First-principles data

| Formula | Symmetry | Theory | Result |
|---|---|---|---|
| Ba3Ca2Mg3 | Immm | DFT-r2SCAN | resistivity times mean free path along worst axis 43.5 ×10⁻¹⁶ Ω m²; spin polarisation of current 8 % |
| CsCuRu2O8 | R-3 | r2SCAN+U | resistivity times mean free path along worst axis 323 ×10⁻¹⁶ Ω m²; spin polarisation of current 100 % |
| RbIrO4 | C2/c | DFT-HSE06 | calculated band gap 1.88 eV |
| Co2Ir | Immm | DFT-r2SCAN | mean Bader basin volume (Co) 10.2 Å³; mean Bader basin volume (Ir) 16.7 Å³ |
| Pd9Zn2Sb | P4/mmm | DFT-r2SCAN | mean Bader charge (Pd) -0.20 e; mean Bader charge (Zn) 0.57 e; mean Bader charge (Sb) 0.70 e |
| Sr8Ag2Zn | C2/m | DFT-r2SCAN | volume 40.4 Å³/atom |
| TlSrF5 | C2/c | DFT-r2SCAN | electron mass (normal to the bc plane) 0.73 m_e; electron mass (along c) 0.78 m_e; electron mass (along b) 0.83 m_e |
| La2Rh3IrGa4 | P-4m2 | DFT-r2SCAN | states at the Fermi level per eV per atom of its element (La 5d) 0.50; states at the Fermi level per eV per atom of its element (La 4f) 0.068; states at the Fermi level per eV per atom of its element (Rh 4d) 0.39; states at the Fermi level per eV per atom of its element (Ir 5d) 0.19; states at the Fermi level per eV per atom of its element (Ga 4s) 0.053; states at the Fermi level per eV per atom of its element (Ga 4p) 0.34 |
| MgAu2O4 | I41/a | r2SCAN with spin–orbit coupling | r2SCAN gap with the coupling 1.71 eV |
| K2HfS3 | Cmcm | r2SCAN+rVV10 | electron mass (along c) 0.28 m_e; electron mass (along a) 1.6 m_e; electron mass (along b) 4.7 m_e |
| ScTaFeRu | P4mm | DFT-r2SCAN | reflectance (450 nm) 53 %; reflectance (550 nm) 51 %; reflectance (633 nm) 52 %; reflectance (650 nm) 52 % |
| KHg(CN)2I | Cmcm | DFT-HSE06 | calculated least direct gap 3.68 eV; calculated band gap with spin-orbit coupling 3.23 eV; calculated least direct gap with spin-orbit coupling 3.37 eV |
| Li2Zr2CoIrSn2 | P-4m2 | DFT-r2SCAN | volume 16.1 Å³/atom |
| Ca2Pd2Au15 | R-3m | DFT-r2SCAN | field gradient Vzz (Ca) 0.66 ×10²¹ V/m²; field gradient's asymmetry (Ca) 0.00; quadrupole coupling size (Ca) 0.652 MHz; highest NQR line (Ca) 0.140 MHz; field gradient Vzz (Pd) 3.32 ×10²¹ V/m²; field gradient's asymmetry (Pd) 0.00 |
| HgAtF | P-1 | r2SCAN+rVV10 | electron mass (at 18° from the normal to the bc plane) 0.12 m_e; electron mass (at 5° from b) 0.29 m_e; electron mass (at 19° from c) 0.32 m_e |
| K4MgW3O12 | P-1 | DFT-HSE06 | calculated least direct gap 6.42 eV; calculated band gap with spin-orbit coupling 6.40 eV; calculated least direct gap with spin-orbit coupling 6.42 eV |